Calculated properties

HSE06 run on NbO4Sc (Pnc2, orthorhombic) finished: lowest q = 0 optical phonon frequency ν_opt (minus sign if imaginary) = 156.9 1/cm
r²SCAN run on AsB2P (I-42d, tetragonal), -3% uniaxial strain along [110] finished: lowest q = 0 optical phonon frequency ν_opt (minus sign if imaginary) = 224.0 1/cm
PET-OMat-S (machine-learned potential) run on CoRuScZr (F-43m, cubic), on the lattice of ScZrRuIr finished: lowest q = 0 optical phonon frequency ν_opt (minus sign if imaginary) = 154.7 1/cm
PET-MAD-S 1.6 (machine-learned potential) run on AgInTe2 (I-42d), +2.25% uniaxial strain along [110], other dimensions held finished: lowest q = 0 optical phonon frequency ν_opt (minus sign if imaginary) = 30.72 1/cm
HSE06 run on NiTi2 (I4/mmm, tetragonal), -1.2% biaxial strain in the (001) plane finished: lowest q = 0 optical phonon frequency ν_opt (minus sign if imaginary) = 171.4 1/cm
HSE12s run on CaNiPdSi2 (I-4m2) finished: lowest q = 0 optical phonon frequency ν_opt (minus sign if imaginary) = 128.1 1/cm
PBEsol run on C3Mg2 (C2/m, monoclinic), +3.6% uniaxial strain along [001] finished: lowest q = 0 optical phonon frequency ν_opt (minus sign if imaginary) = 228.0 1/cm
PET-OMat-S (machine-learned potential) run on BaSbSr (P4/nmm, tetragonal) finished: lowest q = 0 optical phonon frequency ν_opt (minus sign if imaginary) = 50.20 1/cm
PBEsol run on AgBiMg (P63mc, hexagonal) finished: lowest q = 0 optical phonon frequency ν_opt (minus sign if imaginary) = 32.37 1/cm
HSE12 run on Sr2Fe2OS2F2 (I4/mmm) finished: lowest q = 0 optical phonon frequency ν_opt (minus sign if imaginary) = 79.28 1/cm
HSE06 run on AsLiSr (P63/mmc, hexagonal) finished: lowest q = 0 optical phonon frequency ν_opt (minus sign if imaginary) = 91.16 1/cm
r²SCAN run on ε-FeSi-type NiSi, +2.4% uniaxial strain along [111], other dimensions held finished: lowest q = 0 optical phonon frequency ν_opt (minus sign if imaginary) = 113.0 1/cm
Stillinger-Weber (force field) run on Cd3Se3TeZn (Pm, monoclinic) finished: lowest q = 0 optical phonon frequency ν_opt (minus sign if imaginary) = 70.01 1/cm
PBEsol run on F4HLi5 (R-3m, rhombohedral), +3% biaxial strain in the (0001) plane finished: lowest q = 0 optical phonon frequency ν_opt (minus sign if imaginary) = 105.0 1/cm, direction-averaged optical dielectric constant = 2.363, isotropically averaged refractive index n(λ → ∞) = 1.537, birefringence Δn (ne − no) = -0.054
vdW-DF2 run on As4Ge2HgMg (I-4, tetragonal), +2.4% uniaxial strain along [001] finished: lowest q = 0 optical phonon frequency ν_opt (minus sign if imaginary) = 40.43 1/cm
r2SCAN+D3(BJ) run on Bi2Se4Sr3Te2 (R-3m, rhombohedral) finished: lowest q = 0 optical phonon frequency ν_opt (minus sign if imaginary) = 21.60 1/cm